At the PET-OMAD-S (machine-learned potential) level, Se_S (next to 3 Mo) in MoS4Zr (P-6m2) (1 in every 16 substituted) (remark: doubtful: it includes the strain energy of another functional's geometry) shows a substitution energy E_sub of 0.2 eV.